| crystal | space group | system | theory | calculated minimum direct energy gap [eV] |
|---|---|---|---|---|
| La2S2Se | No. 71 | - | r2SCAN | 2.622 |
| Sr4GeTeI2 | No. 10 | - | HISS | 0.784 |
| Sr2HgO2Cl2 | No. 12 | +1% equibiaxial strain in (001) | HSE06 | 5.292 |
| Cd2Sn2S3Se | No. 160 | - | HSE06 | 0.679 |